DFT results

According to optPBE-vdW, Ga3RuSr2 (#194) has a D(E) averaged from about 0.4 eV below to about 0.4 eV above E_F of 0.599 states/eV per atom.

At the AM05 level, MoV3Ta2 (#166) shows a D(E) averaged from about 0.4 eV below to about 0.4 eV above E_F of 0.761 states/eV per atom.

According to BEEF-vdW, a Ge-on-As substitution (Ge_As) (4-fold site) in PdCaAs2 (#11) (substitution level 1/16) has a D(E) averaged from about 0.4 eV below to about 0.4 eV above E_F of 0.358 states/eV per atom.

According to DFT-PBEsol, a Zr-on-La substitution (Zr_La) in Ni2LaO4 (#15) (substitution level 1/4) (remark: doubtful: it relaxed to a cell whose proportions differ from the given one's by over 8%) has a D(E) averaged from about 0.4 eV below to about 0.4 eV above E_F of 0.571 states/eV per atom, a spin polarization around the Fermi energy of -37.86 %, a total magnetic moment per cell of 2.987 Bohr magnetons and a largest local magnetic moment (spin contribution) of 0.347 Bohr magnetons.

According to DFT-PBEsol, CrNbMo4W2C8 (#8) has a D(E) averaged from about 0.4 eV below to about 0.4 eV above E_F of 0.322 states/eV per atom and a formation energy referenced to the Imm2 phases of WMo2CrC4 and WMo2NbC4 of 4.748 meV/atom.

At the r²SCAN+SOC level, a neutral Nb vacancy (V_Nb) (7-fold site) in Nb5Si4 (#193) (36-atom supercell) shows a D(E) averaged from about 0.4 eV below to about 0.4 eV above E_F of 0.477 states/eV per atom.

At the DFT-r2SCAN level, a neutral Mg-on-Al antisite (site 2 of 3) in MgLa2Zn3Al4 (P-4m2) (30-atom cell) shows a D(E) averaged from about 0.4 eV below to about 0.4 eV above E_F of 0.327 states/eV per atom.

According to DFT-HSE06, a Ca-on-Sr substitution (Ca_Sr) (next to 4 Sn and 12 Zn) in Sn3Zn5Sr2 (#35) (substitution level 1/6) has a D(E) averaged from about 0.4 eV below to about 0.4 eV above E_F of 0.220 states/eV per atom.

At the rev-vdW-DF2 level, ordered ZrSe1.5Te0.5 (#9) shows a D(E) averaged from about 0.4 eV below to about 0.4 eV above E_F of 0.193 states/eV per atom.

According to DFT-PBEsol, PtCu2Al (I-4m2) has a D(E) averaged from about 0.4 eV below to about 0.4 eV above E_F of 0.342 states/eV per atom.

At the DFT-r2SCAN level, a neutral Cu vacancy in Ti4Cu3O12 (Im-3) (38-atom cell) shows a D(E) averaged from about 0.4 eV below to about 0.4 eV above E_F of 0.463 states/eV per atom.

At the vdW-DF-cx level, neutral antisite I on the Ru sublattice (I_Ru) in RuI3 (ruthenium(III) iodide) (#193) (24-atom supercell) shows a D(E) averaged from about 0.4 eV below to about 0.4 eV above E_F of 0.763 states/eV per atom.

According to DFT (LDA), a Sn-on-Se substitution (Sn_Se) (site 4 of 4) in NbSe2 (niobium diselenide) (#187) (substitution level 1/24) has a D(E) averaged from about 0.4 eV below to about 0.4 eV above E_F of 0.726 states/eV per atom.

According to DFT-HSE06, a Ru-on-Rh substitution (Ru_Rh) in RhIrHfSc (#216) (substitution level 1/8) has a D(E) averaged from about 0.4 eV below to about 0.4 eV above E_F of 0.496 states/eV per atom.

At the OFR2 level, Pt2In3 (P-3m1) shows a D(E) averaged from about 0.4 eV below to about 0.4 eV above E_F of 0.239 states/eV per atom.

According to DFT-HSE06, a Hf-on-Mo substitution (Hf_Mo) (next to 6 Mo, 4 Nb and 4 Ti) in Mo3NbTi2 (#5) (substitution level 1/12) has a D(E) averaged from about 0.4 eV below to about 0.4 eV above E_F of 0.745 states/eV per atom.

According to DFT-HSE06, a neutral Sc vacancy in Sc6In2N (Fm-3m) (36-atom cell) has a D(E) averaged from about 0.4 eV below to about 0.4 eV above E_F of 0.700 states/eV per atom.

According to DFT-r2SCAN, a P-on-N substitution (P_N) (site 7 of 7) in W6V2CN7 (#156) (dopant: P, 4.76%) has a D(E) averaged from about 0.4 eV below to about 0.4 eV above E_F of 0.428 states/eV per atom.

According to PBEsol+SOC, Bi substituting for Ni in B2 NiMn (Pm-3m) (25% Bi) (remark: doubtful: the run may have ended in a false, metastable or unconverged electronic or spin state) has a D(E) averaged from about 0.4 eV below to about 0.4 eV above E_F of 1.124 states/eV per atom, a total magnetic moment per cell of 14.33 Bohr magnetons, a largest local magnetic moment (spin contribution) of 3.231 Bohr magnetons and a largest orbital moment magnitude on any atom of 0.043 Bohr magnetons.

At the DFT-PBEsol level, a Li-on-Ga substitution (Li_Ga) (site 2 of 3) in Ga4Pd3PtBa2 (#21) (substitution level 1/12) shows a D(E) averaged from about 0.4 eV below to about 0.4 eV above E_F of 0.523 states/eV per atom.

According to DFT-r2SCAN, a Ge-on-Ga substitution (Ge_Ga) in ordered YCu2Ga0.5Al1.5 (#115) (substitution level 1/4) has a D(E) averaged from about 0.4 eV below to about 0.4 eV above E_F of 0.436 states/eV per atom.

According to DFT-HSE06, Ge substituting for V in D022 VAl3 (I4/mmm) (1 in 9) has a D(E) averaged from about 0.4 eV below to about 0.4 eV above E_F of 0.263 states/eV per atom.

At the DFT-r2SCAN level, SrGaSi (I41md) shows a D(E) averaged from about 0.4 eV below to about 0.4 eV above E_F of 0.396 states/eV per atom.

At the r²SCAN+SOC level, Zn9Pt2Y3 (#12) shows a D(E) averaged from about 0.4 eV below to about 0.4 eV above E_F of 0.434 states/eV per atom.